Formula	System	Functional	Remark	Result
Al(CH$_3$)$_2$I/Mo(321) adsorption system	-	detailed balance with unit sticking on optB88-vdW//rev-vdW-DF2	the same calculation in rev-vdW-DF2 missed its lab check on binding energies; some starts fell apart, so it may be short-lived	common logarithm of the desorption rate coefficient k$_{des}$ in s⁻¹ at 200 °C -13.1; common logarithm of the desorption rate coefficient k$_{des}$ in s⁻¹ at 300 °C -7.6; common logarithm of the desorption rate coefficient k$_{des}$ in s⁻¹ at 400 °C -3.7
N segregated at the Σ5 (210)[001] symmetric tilt grain boundary in fcc Cu	area per solute atom of 0.86 nm²	r²SCAN	only its sign was checked against measurements	ΔW$_{sep}$ per solute atom (Rice-Wang), solute at the most stable site of either fracture surface, negative for embrittlement -0.43 eV; change in the Griffith work of interfacial separation due to the solute (most stable site on either fracture surface) -0.08 J m-2
SnS-type SnSe monolayer	initialized with a polar distortion and relaxed	r²SCAN+rVV10	not checked against measurements	armchair lattice constant 4.481 Å; zigzag-direction cell parameter 4.176 Å; geometric thickness (between the outermost planes of atomic centers) 2.92 Å; polar shift of the metal sublattice along the armchair direction 0.364 Å; 2D in-plane polarization P$_{in}$ 306 pC/m; effective charge per metal atom averaged over the polar displacement 4.9 e
amorphous SiBCN with 8 at.% H (Si$_{28}$B$_{24}$N$_{54}$C$_8$H$_{10}$ model)	reaction Si-N + HF → Si-F + H-N of one molecule with one Si-N bond, at one 1.83 Å bond picked for a low product, with the attacked Si bonded to 3 N and 1 C, and the leaving N to 1 B and 2 Si at angles of 97° and 127° to the bond	r²SCAN on r²SCAN+rVV10 geometries	the same calculation in r2SCAN+rVV10 missed its lab check on reaction energies; the glass is a bond-switching model; this glass's gap and easiest reactions may be those of defects	energy change on reaction, starting from the free gas and the gas-free glass (negative when favoured) -2.90 eV
gas-phase dissociative ionization e⁻ + InH(NEt2) → In(NEt2)⁺ + H + 2 e⁻	-	r²SCAN-D4//ωB97X-D3(BJ)	not checked against measurements	thermodynamic threshold energy at 0 K 7.79 eV
elementary step SiHCl* → SiCl* + H* at the Co/Si-terminated (110) surface of CoSi$_2$	-	harmonic transition-state theory on RPBE//rev-vdW-DF2	-	log10(k$_f$/s⁻¹) at 200 °C 13.0; log10(k$_f$/s⁻¹) at 300 °C 13.1; log10(k$_f$/s⁻¹) at 400 °C 13.1; log10 of the reverse reaction rate per site in s⁻¹ at unit coverages and 300 °C 8.6
shorted PbTiO$_3$ FeCAP (P4mm phase, (001) orientation) with SrO-terminated SrRuO$_3$(001) on both sides	t$_{FE}$ = 17 cation layers, TiO$_2$-terminated, film strain ε$_{xx}$ = ε$_{yy}$ = -2%, cubic perovskite SrRuO$_3$ strained to the FE lattice, sharp interfaces, single domain	LDA on r²SCAN+rVV10 geometries	the same calculation in HSE06 missed its lab check; sensitive to spin; carriers spilled into the film in r2SCAN+rVV10, so barriers and fields reflect a pinned band edge, not the interface	Schottky barrier for electrons Φ$_{Bn}$ (P away from the contact) 1.40 eV; electron Schottky barrier height with polarization pointing toward the interface -0.47 eV; hole barrier Φ$_h$ at the interface with negative bound polarization charge 0.16 eV; p-type SBH (polarization into the interface) 2.02 eV
surface reaction Al(N(CH$_3$)$_2$)Br(ads) → Al(N(CH$_3$)$_2$)(ads) + Br(ads) on Al$_3$Ti(110) with Al termination	-	harmonic transition-state theory on optB88-vdW//rev-vdW-DF2	the same calculation in rev-vdW-DF2 missed its lab check on barriers	log10(k$_f$/s⁻¹) at 200 °C 4.1; log10(k$_f$/s⁻¹) at 300 °C 5.8; log10(k$_f$/s⁻¹) at 400 °C 7.0; log10 of the reverse reaction rate per site in s⁻¹ at unit coverages and 300 °C 13.1
bare Co(0001)	ordered monolayer of the phosphonic acid C11H25O4P (R-PO(OH)2 → RPO3H* + ½ H2, R = 11-hydroxyundecyl), 3.81 molecules per nm², 1 per cell	rev-vdW-DF2	not checked against measurements	grafting energy per molecule from the vapour onto the ungrafted surface (favourable when negative) -2.57 eV; ΔE$_{rxn}$ per unit area (vs uncoated surface + gas, negative if exothermic) -9.8 eV/nm²; WF of the uncoated surface 5.22 eV
a shorted capacitor of tetragonal (P4mm) BaTiO3 (001) between Co-ended CoAl(001) electrodes	16 cation planes thick, ending in TiO2 below and BaO above, CsCl-type CoAl strained to fit the film, abrupt single-domain model	r²SCAN+rVV10	not checked against measurements	lower principal misfit strain in the electrode fitted to the film (+ tensile, − compressive) -0.5 %; principal strain ε$_{max}$ of the electrode constrained to the film lattice (negative if compressive) -0.5 %
loss of one H atom from adsorbed AlH$_3$ to the Rh(111) surface, leaving AlH$_2$* and H*	-	RPBE//rev-vdW-DF2	-	forward barrier E$_a$,fwd, referenced to the adsorbed reactant 0.05 eV; E$_{TS}$ − E(gas-phase reactant) -3.05 eV
non-crystalline In$_2$O$_3$	In atom (bonded to 6 O at 2.12 to 2.28 Å), undefected host, quenched structure no. 4	r²SCAN with semicore states	such values missed their lab check, which had only other elements; a learned potential made the glass	¹¹⁵In quadrupole coupling C_Q (eQV_zz/h) -155 MHz